tetragonal MgN₄Ti₄ (I4/m, No. 87) by DFT-r2SCAN → B0 215 GPa
Fe2Sb2O(CO2)2F14 (P1), element: O by HSE06, with a core hole → difference between the highest and lowest site-resolved oxygen 1s binding energies in HSE06 2.63 eV
trigonal BaPr₂Se₃ (P3̄m1, No. 164) by r2SCAN+rVV10 → density ρ 6.14 g/cm3, E_compound − E_competing phases 11 meV/atom, N(EF) 0.36 per eV per atom
rhombohedral SrTe₄Y₃ (R3m, No. 160) by r2SCAN+rVV10 → magnetic moment 0.0 μB/atom
rhombohedral Pt₂Se₂Te (R3̄m, No. 166) by vdW-DF3-opt2 → magnetic moment 0.0 μB/atom
monoclinic AlAs₂GeLiSi₆ (P2₁/m, No. 11) by DFT-HSE06 → calculated band gap Eg 0.9 eV
orthorhombic Se₂SiY₃ (Immm, No. 71), spin-orbit: if heavy by DFT-r2SCAN → phonon-limited resistivity at 300 K along the most conductive direction (r2SCAN, with any spin-orbit correction) 17.06 micro-ohm cm, ρ_max/ρ_min over directions (r2SCAN, SOC-corrected where applicable) 1.22, Ziman resistivity ρe-ph at T = 77 K (r²SCAN plus SOC correction, if any) 2.78 micro-ohm cm, relative increase in electron-phonon resistivity with temperature at 300 K in r²SCAN (spin-orbit correction included, if any) 0.369 % per K, electron transport relaxation time τtr at 300 K (Drude model, r2SCAN, incl. any SOC correction) 15.6 fs, unscreened plasma frequency (r2SCAN, spin-orbit corrected where applicable) 4.02 eV
orthorhombic Bi₂Ti₂O₇ (bismuth pyrotitanate) (Ima2, No. 46), gap: HSE06, wavelength: 248, period: 100, width: 30, height: 150 by an index that was given by hand (remark: with an index that was given by hand) → extinction ratio of the wire grid at 248 nm 49.6 dB, wire grid polarizer transmission (248 nm) 42 %, refractive index n of the film at 248 nm 2.71, film extinction coefficient at 248 nm 1.53